Calculated properties

InCdGaF₆ [P312], neutral native F interstitial (Fᵢ), 27 atoms/cell | DFT-PBEsol | total spin moment m_s of the cell 1 Bohr magnetons | largest local magnetic moment (spin contribution) 0.214 Bohr magnetons
MgSc₂Ni [P4/mmm], Ag on the Mg site (AgMg), 1 out of 8 | DFT-r2SCAN | density of states within about 0.4 eV of the Fermi energy 0.714 states/eV per atom
LiFeCl₄ [I4̄] | DFT-PBEsol | ΔH_f -1.1 eV per atom
KGeF₃ [P2₁/m] | SevenNet-l3i5+D3(BJ) (machine-learned potential) | ΔH_f -2.6 eV per atom
KSrSb [P6₃/mmc], (101̄0) facet, 5.0 Å thin film | SCAN+rVV10 (remark: doubtful: it includes the strain energy of another functional's geometry) | surface energy γ 0.9 J m-2
Ti₂WCu₄Al [P2₁/m], (100) facet, 11.6 Å thin film | DFT-PBEsol | density of states within about 0.2 eV of the Fermi energy 0.923 states/eV per atom
SrAg2In5 [Immm], (100) surface, 11.0 Å film | DFT-HSE06 | computed band gap 0.0 eV
MgV₂O₂F₈ [C2/m], 2D slab, 3-layer stack | HISS | computed smallest direct gap 6.419 eV
Hf₂Zr₆AsP₇ [P4/mmm], two widely spaced dopants | MACE-MPA-0 (machine-learned potential) | defect pairing energy (negative when pairing is favourable) 0.067 eV
CoPd₄Ni₃ [P3m1], (112̄0) facet, 6.6 Å thin film | HISS | net spin moment 0.8 μB per atom
Ag₂Al₂S₃Te [C2], Se on the S site (SeS) (site 2 of 2), 16.7% Se-doped | DD-r2SCANH | computed width of the largest electronic gap close to E_F 3.008 eV | computed E_gap (HOMO-LUMO) 3.008 eV
Cs₂TeCl₄I₂ [I4/m] | HISS | computed width of the largest electronic gap close to E_F 2.506 eV | computed E_gap (HOMO-LUMO) 2.506 eV
Hf₂Zr₂O [P4/mmm], neutral Hf-site vacancy (VHf) (14-fold site), 40 atoms/cell | DFT-PBEsol | density of states within about 0.4 eV of the Fermi energy 0.822 states/eV per atom
ordered Cs₀.₇₅Na₀.₂₅Te [Immm], (010) facet, 9.7 Å thin film | DFT-r2SCAN | computed band gap 0.0 eV
MgNiIn [Pnma], (010) facet, 6.4 Å thin film | DFT-PBEsol (remark: doubtful) | density of states within about 0.2 eV of the Fermi energy 0.711 states/eV per atom
CoNiCu [P4/nmm], (100) facet, 3.7 Å thin film | DFT-HSE06 | density of states within about 0.2 eV of the Fermi energy 0.311 states/eV per atom | spin polarization near the Fermi level -16.10 % | largest local magnetic moment (spin contribution) 2.196 Bohr magnetons
TiCoNiZn [F-43m], neutral Ti-on-Co antisite, 32-atom cell, from the pure elements | PET-OMat-S (machine-learned potential) | defect formation energy 1.3 eV
LuScS₂Br₂ [Pmm2], 2D slab, 2-layer stack | optB88-vdW (remark: doubtful) | IP 6.7 eV
Zr₂TiN₂ [C2/m] | r2SCAN+rVV10 | density of states within about 0.4 eV of the Fermi energy 0.413 states/eV per atom
platinum diselenide [R3̄m], Bi on the Pt site (BiPt), 1 out of 8 | optB88-vdW (remark: doubtful: it includes the strain energy of another functional's geometry) | substitutional energy 1.0 eV
CoPt₃Ni₃, film with its surfaces parallel to the (010) planes, ~7 Å thick, indexed on the ordered crystal's axes, outermost Pt replaced by Au | HSEsol | vacuum work function 4.8 eV
Ca2Al2O5 [Ima2], Zr substituting for Ca, 1 in 8 | DFT-PBEsol | total spin moment m_s of the cell 1.926 Bohr magnetons | largest local magnetic moment (spin contribution) 0.614 Bohr magnetons
RbCdInCl₆ [P312] | DFT-PBEsol (remark: without LO-TO splitting) | highest phonon wavenumber at q = 0 (without LO–TO splitting) 262 cm^-1
Ca2VIr3 [P63/mmc] | DFT-r2SCAN | cell parameter a 5.536 Å | c 7.918 Å
GaAl₆P₄As₃ [Imm2], neutral antisite Ga on the P sublattice (GaP) (site 2 of 2), 28-site supercell, all Δμ = 0 relative to the elemental phases | DFT-HSE06 (remark: doubtful: it includes the strain energy of another functional's geometry) | defect formation energy 3.9 eV
W₂MoAl₃N₆ [P3m1], neutral Al-site vacancy (VAl) (site 2 of 3), 48-site supercell, all Δμ = 0 relative to the elemental phases | PET-OMat-S (machine-learned potential) | defect formation energy 6.7 eV
MgZn₆Se₅Te₂ [R3m], neutral Se-site vacancy (VSe) (site 5 of 5), 42-site supercell, all Δμ = 0 relative to the elemental phases | r2SCAN+D3(BJ) (remark: doubtful: it includes the strain energy of another functional's geometry) | defect formation energy 4.3 eV
FeRhPd [P4/nmm], (100) surface, 6.7 Å film | PET-OMat-S (machine-learned potential) | surface energy γ 2.0 J m-2
ScV3B8 [P6/mmm], neutral V-on-Sc antisite, 48-atom cell, from the pure elements | PET-OMAD-S (machine-learned potential) | defect formation energy 0.6 eV
Ga₃Al₂As₄Sb [Cm] | PET-OMAD-S (machine-learned potential) | B_0 61 GPa
Sr2Zn3O5 [Immm] | DFT-PBEsol | shear sound speed (polycrystalline) 3.060 km/s | θ_D from elastic constants 435.6 K
rutile germania, Ta on the Ge site (TaGe), 1 out of 8 | DFT-r2SCAN | substitutional energy -2.3 eV